r2SCAN+rVV10 predicts that NdIrPt2Be2 (P6/mmm, hexagonal) has a volume of 15 Å³/atom. r²SCAN gives LiCd2SbTe (R3m, rhombohedral) a volume of 30 Å³/atom. r²SCAN predicts that Sc2TaMoC4 (P2/m) has a volume of 11 Å³/atom. r²SCAN predicts that Li2IrN (P-3m1, trigonal) has a volume of 13 Å³/atom. r2SCAN+U gives LiNi2O4 (Imma, orthorhombic) a volume of 9 Å³/atom. r2SCAN+rVV10 gives BaI4 (Cm) a volume of 45 Å³/atom. r2SCAN+rVV10 gives K2NbOBr5 (Imm2, orthorhombic) a volume of 30 Å³/atom. r²SCAN gives PtSe (R-3, rhombohedral) a volume of 20 Å³/atom. r²SCAN gives Al(IO3)2F (P4bm, tetragonal) a volume of 15 Å³/atom. r²SCAN gives CdReCO6 (P-1, triclinic) a volume of 17 Å³/atom. r2SCAN+rVV10 gives KHTeO3 (P21) a volume of 16 Å³/atom. HSE gives LiSCN (R3m, rhombohedral) a volume of 16 Å³/atom. r²SCAN gives RhReAs2Te2 (P2_1, monoclinic) a volume of 20 Å³/atom. r2SCAN+rVV10 predicts that Heusler Pd2ZrAl has a volume of 16 Å³/atom. r²SCAN gives MgAl2Se4 (R-3m, rhombohedral) a volume of 25 Å³/atom. r²SCAN predicts that Al6PbSi4 (R-3c, rhombohedral) has a volume of 18 Å³/atom.